Simulation summary

compound, symmetry, system, theory, remark, result, lab value
SrPbTi2O6, Fm-3m, -, GGA-PBE, doubtful, orientationally averaged effective hole mass (harmonic average) 1.415 m_e, -
antifluorite disodium telluride, -, "(1 1 1) facet, 4.1 Å thick layer", LDA, -, CBM depth below vacuum 2.1 eV, -
alpha-stannous oxide, -, -, rev-vdW-DF2, -, calculated VBM–CBM gap 0.2 eV, "band gap 0.7 eV (indirect, optical absorption)"
HfZrBr8, P2, -, HSE06@PBE, -, calculated maximum gap around the Fermi energy 4.237 eV; calculated energy gap between occupied and unoccupied states 4.237 eV, -
Cu3In2AlO6, C2/m, "(1 0 0) facet, 14.1 Å thick layer", GGA-PBEsol, -, surface energy γ 1.8 J/m², -
titanium mononitride, I4/mmm, "C at the N position (C_N), doped with 25% carbon and biaxially strained by -0.75% in the (001) plane", GGA-PBEsol, -, lattice parameter a 2.951 Å; c-axis lattice parameter 4.258 Å; average distance from the dopant site to its 6 nearest neighbors 2.084 Å; relative variation of the volume per atom 0.911 %, -
GaAlNP, Pmm2, -, LDA, doubtful, "near-Fermi-level density of states (DOS, window half-width ≈ 0.4 eV) 0.047 states/eV per atom", -
silver(I) bromide, F-43m, -, GGA-PBE, -, calculated VBM–CBM gap 1.1 eV, AgBr (Fm-3m): band gap 2.8 eV
ordered Al0.5Ga0.5As, P4/mmm, -, GGA-PBE, -, mean atomic volume 19 Å³/atom, -
rhodium monogermanide, Pnma, "(1 0 0) facet, 11.3 Å thick layer", GGA-PBE, -, WF 4.5 eV, -
In2Ga2TeSe3, -, 2D sheet, LDA, doubtful: it includes the strain energy of another functional's geometry, enthalpy of formation -0.4 eV atom⁻¹, -
Si4H, -, sheet, HSE06@PBE, -, calculated VBM–CBM gap 1.6 eV, -
Pt2GeSi, Pmc21, "Zn substituting for Si, 1 in 8", GGA-PBE, -, lattice parameter a 3.676 Å; b 6.130 Å; c-axis lattice parameter 5.731 Å; average distance from the dopant site to its 8 nearest neighbors 2.746 Å; relative variation of the volume per atom -0.147 %, -
Ga2AlAs3, Imm2, "(0 1 0) facet, 18.1 Å thick layer", r2SCAN+D3(BJ), -, CBM depth below vacuum 4.2 eV, -
InGaO3, R3c, -, GGA-PBE, doubtful: it includes the strain energy of another functional's geometry, enthalpy of formation -1.6 eV atom⁻¹, -
Na2TaNbO6, R3, "Zn at the Na position (Zn_Na) (site 2 of 2), substituted fraction x = 1/6", GGA-PBE, doubtful, cell spin magnetic moment 0.246 μB; maximum site-projected spin moment 0.074 μB, -
orthorhombic silicon diphosphide, Pbam, "2D sheet, 1 layer thick", PBE+D3(BJ), -, orientationally averaged effective hole mass (harmonic average) 2.639 m_e, -
Ga3P2As, Imm2, -, PBEsol+D3, -, calculated VBM–CBM gap 1.4 eV, -
Na2NbSbO6, R3, "neutral O-site vacancy (V_O) (3-fold site), 40-site supercell, all Δμ = 0 relative to the elemental phases", GGA-PBE, -, E_f 3.6 eV, -
iron platinum, -, "slab cut parallel to the (110) plane, ≈8-Å-thick layer", GGA-PBEsol, -, "near-Fermi-level density of states (DOS, window half-width ≈ 0.2 eV) 1.094 states/eV per atom; spin polarisation near the Fermi level -54.53 %; maximum site-projected spin moment 3.148 μB", -
WMoSTe3, P3m1, "Se at the Te position (Se_Te) (site 1 of 3), substituted fraction x = 1/12", rev-vdW-DF2, -, calculated maximum gap around the Fermi energy 0.441 eV; calculated energy gap between occupied and unoccupied states 0.441 eV, -
4H-carborundum, P6_3mc, "neutral C interstitial (C_i), supercell size: 32 atoms, chemical potential limit: C-rich", GGA-PBEsol, doubtful: it includes the strain energy of another functional's geometry, E_f 6.9 eV, -
FeCu3, P4/mmm, -, SevenNet-l3i5 (machine-learned potential), -, min. optical phonon freq. at Γ (imag. as negative) 107.5 cm-1, -
Mg2SnZnO4, Cmmm, -, WC, -, enthalpy of formation -1.9 eV atom⁻¹, -